Compound & Space group & Case & Theory & Remark & Result \\
\hline
olivine-type CaMnGeO$_{4}$ & - & - & r2SCAN+U & - & shear modulus 46 GPa; E 120 GPa \\
MgV$_{3}$O$_{7}$ & No. 62 & - & Boltzmann equation in the hybrid HSE06 & - & off-diagonal fraction κ$_{OD}$/κ$_{L}$ at 300 K from phonon Boltzmann transport at the HSE06 level 23.22 %; average phonon linewidth-to-frequency ratio at 300 K from the Boltzmann transport equation with HSE06 4.17 % \\
AgIn3 & R-3m & - & r2SCAN meta-GGA & - & bulk modulus 50 GPa \\
Ca$_{4}$MnO$_{5}$ & No. 166 & - & r2SCAN meta-GGA & - & magnetic moment 0.00 μ_B/atom \\
BaRhCd & No. 12 & (201) facet & r2SCAN meta-GGA & - & vacuum work function 3.14 eV \\
BaHfSi3O9 & P-6c2 & - & r2SCAN meta-GGA & - & κ$_{L}$ along a at 300 K (BTE, r2SCAN) 2.36 W m-1 K-1; κ$_{ph}$(300 K) parallel to b from the Peierls–Boltzmann equation at the r²SCAN level 2.36 W m-1 K-1; κ$_{ph}$ ∥ c (300 K, BTE, r2SCAN) 3.71 W m-1 K-1; r2SCAN BTE mean free path Λ$_{50}$ at 50% thermal conductivity accumulation at 300 K 41.6 nm; average lattice thermal conductivity κ$_{L}$ at 300 K without isotope scattering (Boltzmann transport equation, r2SCAN) 2.85 W m-1 K-1; relative weight of four-phonon processes in the scattering of heat-conducting phonons at 300 K (r2SCAN Boltzmann transport) 6.0 % \\
Li$_{2}$CoGa$_{8}$ & No. 123 & (101) facet, nonmagnetic calculation & r2SCAN meta-GGA & - & vacuum work function 3.86 eV \\
K$_{3}$V$_{3}$O$_{8}$ & No. 164 & - & r2SCAN, with HSE06's ε∞ & - & top of the phonon spectrum at Γ with the LO–TO correction applied 1011 cm-1 \\
YCrTeO$_{6}$ & No. 163 & - & r2SCAN meta-GGA & - & largest local moment 2.39 μ_B; volume magnetization μ$_{0M}$ 0.00 T; energy of the lowest non-ferromagnetic order relative to the ferromagnetic state -8 meV per magnetic atom \\
CuGa$_{3}$As$_{2}$Se$_{2}$ & No. 115 & pair: Cu Ga & PET-MAD scaled to r2SCAN+rVV10, in a cluster expansion on structures that the potential relaxed and DFT didn't & or higher & temperature of complete disorder from a cluster expansion fitted to a machine-learned potential and scaled to DFT 4000 K \\
HgZn$_{2}$SeS$_{2}$ & No. 36 & - & Boltzmann equation in r2SCAN+rVV10 & - & relative coherence contribution to the lattice thermal conductivity at 300 K (BTE, r2SCAN) 5.30 %; ratio of largest to smallest principal lattice thermal conductivity at 300 K from the phonon Boltzmann equation at the r²SCAN level 1.49; smallest principal value of the lattice thermal conductivity tensor at 300 K from the Boltzmann transport equation with r²SCAN 1.67 W m-1 K-1; average phonon linewidth-to-frequency ratio at 300 K from the Boltzmann transport equation with r2SCAN 2.66 %; average lattice thermal conductivity at 300 K (r2SCAN+rVV10) 2.01 W m-1 K-1 \\
Mg$_{6}$SiO$_{8}$ & No. 225 & - & HSE06 hybrid DFT & - & theoretical band gap 6.85 eV \\